When a surface Hf atom (bonded to 4 O, and to 2 O of the adsorbate; 0.9 Å below the adsorbate-free surface's top heavy atom) beside intact adsorbed RuO4 on HfO$_2$(001) (monoclinic, clean surface) (coverage = 0.95/nm2) is calculated with r²SCAN on r²SCAN+rVV10 geometries (remark: the surface is metastable, as it has a lower form; a bond of the surface opens), the ground-state QTAIM charge of Hf is 2.57 e and the Bader charge of Hf with the core hole (hole charge included) is 2.71 e.